low-density amorphous InGaZnO4 (5.53 g/cm³), Zn atom (bonded to 4 O; 2.72 Å from the defect) at an O vacancy holding two H (charge +2; as one H on metal and a hydroxyl; the missing O was bonded to 1 In, 1 Ga and 1 Zn; nearest metals Zn at 1.9 Å, In at 2.1 Å, Ga at 2.7 Å, Zn at 3.4 Å and Zn at 3.4 Å) by r²SCAN (remark: such values missed their lab check; a learned potential made the glass) -> quadrupole coupling C_Q of ⁶⁷Zn 27.5 MHz, field-gradient asymmetry η 0.31